Simulation summary

Calculations on the Ti-W-Tc compound Ti2W3Tc (space group P4/mmm) with PBEsol yield a resistivity of a square wire of width 8 nm at room temperature of 15.8 uOhm cm.
With PBEsol, we obtain for AlLaSiH (space group P3m1) a resistivity of a square wire of width 8 nm at room temperature of 38.8 uOhm cm.